Simulation summary

At the ωB97M-V//r2SCAN+rVV10 level, the ligand transfer F* + HCl → Cl* + HF, which hands Cl to a top La atom (originally bonded to 9 F) on LaF3(0001) (lateral cell area of 1.33 nm²) (remark: r2SCAN+rVV10 missed its lab check on barriers) shows an E(TS) − E(adsorbed state) of 0.17 eV, an E_TS − E_separated reactants of -0.34 eV, an E_TS − E_products(ads) of 0.38 eV and a largest cumulative energy rise from any state to a later one on the reaction and desorption pathway of 0.50 eV.
At the PBEsol on rescaled r2SCAN geometries level, one additional F atom incorporated in an amorphous WN matrix (in one cell, at the highest saddle of the easiest endless path, with nearby atoms W 1.99, W 2.13, W 2.14, N 2.26, N 2.27 Å away, without zero-point energy) (remark: not checked against measurements; a cell of the glass isn't fully settled; for H in metallic glasses such barriers are mostly above the measured ones; a learned potential made the glass) shows an E_a,perm (per atom, vs. F2 gas) of -0.03 eV and a diffusion activation energy E_D of 2.49 eV.
According to r2SCAN+rVV10//rev-vdW-DF2, the reaction Mo(N(CH3)2)(NH2)* → Mo(HN(CH3)2)(NH)* on Mo/N-terminated β-Mo2N(001) (remark: the same calculation in rev-vdW-DF2 missed its lab check) has a transition-state energy relative to the adsorbed reactant of 2.10 eV.
At the harmonic transition-state theory on r2SCAN+rVV10//rev-vdW-DF2 level, the reaction SiCl2F* → SiClF* + Cl* on Si-terminated IrSi(011) (axes b < a < c) (remark: the same calculation in rev-vdW-DF2 missed its lab check on barriers) shows a log10 of the forward rate constant in s⁻¹ at 200 °C of 12.6, a log10 of the forward rate constant in s⁻¹ at 300 °C of 12.6, a log10 of the forward rate constant in s⁻¹ at 400 °C of 12.6 and a log10 of the site-normalized backward rate constant in s⁻¹ at unit coverages, 300 °C of 6.5.
According to LAK + Landauer transport, the (410) symmetrical tilt boundary (Σ = 17, [001] axis) in f.c.c. Rh (remark: the same calculation in r2SCAN missed its lab check) has a resistance–area product (RA) of 0.393 fΩ m², an average electron reflection coefficient of 48.4 % and an area-normalised Landauer conductance, G/A of 1.232 ×10¹⁵ S/m².
According to r2SCAN+rVV10, one CO2 molecule in hydrogen-free a-SiOC containing 9 at.% carbon (Si42C10O64 cell) (guest at the saddle point, in the migration bottleneck of one glass model, centred 2.83 Å from the nearest atom before gas insertion, tightest contact C to O 2.84 Å) (remark: the glass is a bond-switching model; for the intact gas, which may also react with the glass; one of the path's saddles is unconfirmed, so the barrier may be too low) has an ω_harm of the guest (highest mode, fixed host) of 2410 cm^-1, a rigid-host harmonic frequency ω of guest mode 2 (in descending order of frequency) of 1350 cm^-1, a 3rd highest harmonic frequency of the guest (host atoms fixed) of 640 cm^-1, a harmonic vibrational frequency of the guest's 4th highest mode with the glass atoms frozen of 640 cm^-1, a harmonic vibrational frequency of the guest's 5th highest mode with the glass atoms frozen of 140 cm^-1 and a harmonic vibrational frequency of the guest's 6th highest mode with the glass atoms frozen of 90 cm^-1.
At the r2SCAN meta-GGA level, an O vacancy (charge +1; the missing O was bonded to 2 In and 1 Zn; nearest metals In at 2.0 Å, In at 2.1 Å, Zn at 2.1 Å, Ga at 2.9 Å and Zn at 3.4 Å) in amorphous InGaZnO4 (cooled at 3 K/ps) (remark: not checked against measurements; a learned potential made the glass; this form is never the stable one in HSE06) shows an rms width of the whole ESR spectrum from In, Ga and H hyperfine coupling of 351.8 mT, a standard deviation σ of the entire In, Ga and H hyperfine pattern in ESR after removing the nucleus with the largest contribution of 100.7 mT and a participation ratio P of the spin distribution (~170-atom cell, whole cell = 1) of 0.056.
At the r2SCAN+rVV10 level, a short-circuited Pt(111)/wurtzite Al0.67Sc0.33N(0001)/Pt(111) capacitor (8 cation planes thick, ordered alloy with zigzag chains of the rarer cation, at -2% biaxial strain, fcc Pt strained to fit the film, abrupt single-domain model) (remark: this method missed its lab check; includes any change in the interface's bonding) shows a Φ_n(P away from electrode) − Φ_n(P toward electrode) of -0.41 eV, a thick-film-scaled ΔΦ_B for electrons (P away from electrode − P toward electrode) of -0.40 eV and an effective screening length of the electrodes of -0.015 Å.
At the PBE0-D3(BJ) level, the gas-phase reaction GeCl(NMe2)3 → Ge(NMe2)3 + Cl shows a DH_298 (bond dissociation enthalpy) of 404.0 kJ/mol and an entropy change of the reaction at 298 K and 1 bar of 132 J/(mol K).
According to binary-encounter-Bethe (BEB) theory on Hartree-Fock orbitals with an ωB97M-V threshold, gaseous VO(OMe)2 (name: dimethoxooxovanadium) (remark: not checked against measurements; its ionization threshold is unsure; Hartree-Fock's electronic state may differ from DFT's) has a maximum total EI cross section of 13.0 Å² and an energy of the electron-impact ionisation cross-section maximum of 90 eV.
At the DD-RSH-CAM level, gold substituting for silicon in sinoite (disilicon dinitride oxide) shows a minimum Au–O interatomic distance in charge state -1 of 1.95 Å, a displacement of Au from the lattice site in charge state -1 of 0.49 Å, a minimum Au–O interatomic distance in charge state -2 of 1.98 Å, a displacement of Au from the lattice site in charge state -2 of 0.59 Å, a minimum Au–O interatomic distance in charge state -3 of 1.98 Å and a displacement of Au from the lattice site in charge state -3 of 0.89 Å.
At the r2SCAN ΔSCF on r2SCAN+rVV10 geometries level, a surface Al atom (bonded to 3 O, and to N of the adsorbate; 0.5 Å above the adsorbate-free surface's top heavy atom) beside the adsorbed product of the step Hf(NEtMe)4 → Hf(NEtMe)3* + NEtMe* on bare (0001) surface of α-Al2O3 (at a coverage of 0.73/nm²) (remark: its lab check passed, but had no case like this; its calibration, in a metal, may not carry over; the product may have lower forms) shows an Al 2p3/2 binding energy (referenced to the vacuum level of the adsorbate-free surface, calibrated to one measured line) of 77.08 eV.
At the r2SCAN+rVV10 on rescaled rev-vdW-DF2 geometries level, substitutional Sb at a site 2.3 Å below the Pd(111) surface (remark: the same calculation in rev-vdW-DF2 missed its lab check on pure metals) shows a Sb-on-Pd defect formation energy E_f (chemical potentials: gas-phase SbH3 − 3/2 H2 for Sb, elemental solid for Pd) of -3.61 eV and a ΔE_seg (this site minus the equivalent site at 4.5 Å depth) of -0.12 eV.
At the PBEsol ΔSCF on r2SCAN+rVV10 geometries level, an O atom (bonded to C) of intact adsorbed Mo(CO)6 on hydroxylated monoclinic HfO2(-111), with 2.3 terminal OH and 2.3 bridging OH per nm² (coverage 0.76 per nm²) (remark: not checked against measurements; a bond of the surface opens) shows a core-level O 1s binding-energy shift (relative to O bonded to C in gaseous hexacarbonylmolybdenum) of -1.82 eV.
At the r2SCAN+rVV10//rev-vdW-DF2 level, the surface reaction C2H5(ads) + O(ads) → CH3CH(ads) + OH(ads) on Mo(321) (remark: the same calculation in rev-vdW-DF2 missed its lab check) shows an E_act vs. separately adsorbed reactants of 1.39 eV.
According to r2SCAN meta-GGA, nitrogen substituting for oxygen in monoclinic gallium(III) oxide (O site type: 3 × Ga at mean 1.91 Å, spin polarization 0 μB at q = +3 and 1 μB at q = +2, metastable minimum used for q = +3) (remark: one charge is never the lowest (negative U); a lower electronic state was found; one charge would lose its carrier to a band; the host also self-traps holes; such barriers missed their lab check, and real ones can be far lower) has a classical h⁺ capture barrier (CCD curve crossing, q_initial = +2) of 0.45 eV.
According to PBEsol on HSE06 geometries, nickel substituting for silicon in 4H-silicon carbide (4H polytype, charge 0, spin 1, on the hexagonal site of Si, about Cs symmetry, nucleus: C with 3 Si at 1.86 Å and 1 Ni at 1.97 Å, 1.97 Å from the atom with the most spin) has a ¹³C Fermi contact term a of 25.0 MHz, an axial component b of the carbon-13 hyperfine tensor (A∥ = a + 2b) of 9.59 MHz and an integrated spin magnetization in the atom's Voronoi volume of 0.231 electrons.
At the r2SCAN+rVV10 level, tetragonal-phase (P4mm) PbTiO3(001) with SrO-terminated SrRuO3(001) top and bottom contacts shorted together (17 cation planes thick, ending in TiO2, cubic perovskite SrRuO3 strained to fit the film, abrupt single-domain model, with Hf in place of all the outermost cations at its top interface, polarized away from the top interface, at the interface that the polarization points away from) (remark: not checked against measurements) shows a N_contacts/A for Hf(film)–O(electrode) of 6.6 per nm², a shortest Hf(film)–O(electrode) distance of 2.43 Å, a mean contact distance d(Hf_film–O_electrode) of 2.43 Å, a N_contacts/A for O(film)–Sr(electrode) of 26.6 per nm², a shortest O(film)–Sr(electrode) distance of 2.59 Å and a mean contact distance d(O_film–Sr_electrode) of 2.59 Å.
At the ωB97X-D3(BJ) level, gaseous OsO2F⁻ (singlet, anion of: fluorodioxoosmium) shows a ZPVE of 0.201 eV.
According to DD-PBE0 on r2SCAN geometries, an extra Co atom in borosilicate glass with four B to 15 Si (q = -1, midgap Fermi level, mean over the most stable site in each supercell) (remark: not checked against measurements; the glass is a bond-switching model) has an insertion energy relative to an isolated Co atom of 2.73 eV.
At the HSE06 on r2SCAN geometries level, silicon in Fd-3m ((110) biaxial tension, equal in-plane strains, zero out-of-plane normal stress) (remark: not checked against measurements) shows a biaxial σ_ideal (est. at r2SCAN peak strain) of 19.8 GPa.
According to HISS, a Ga vacancy near the interface of Al2O3 on GaN(0001) (6.1 Å into GaN from interface 1, Ga-polarity (0001) face of GaN touching Al2O3, 4 bonds to N) (remark: one site in one model; a metastable level in HSE06; a broken-symmetry spin state; the same calculation in HSE06 missed its lab check) has a thermodynamic charge-state transition energy (+1/0) from the valence band top of GaN of 1.30 eV.
At the ωB97M-V//ωB97X-D3(BJ) level, the reactant complex of the gas-phase ligand exchange PtCl2(CO)2 + Al(CH3)3 → Pt(CH3)Cl(CO)2 + Al(CH3)2Cl (singlet) (remark: not checked against measurements) shows a relative enthalpy ΔH at 298 K (isolated reactants taken as zero) of -47.8 kJ/mol.
According to rev-vdW-DF2, 3-hexyne adsorbed on bare Ru(0001) (adsorbed without dissociation, 0.99/nm²) (remark: the same calculation in r2SCAN+rVV10 missed its lab check) has an E_ads (negative for stable adsorption) of -3.23 eV.